Simulation summary

MnNiTi₂O₆ (manganese nickel titanium oxide) (R3) by GGA-PBE (remark: not the ground state; doubtful: it includes the strain energy of another functional's geometry) => energy of mixing ΔE_mix (reference states: NiTiO₃ and MnTiO₃, both in space group R3̄) -1.292 meV per atom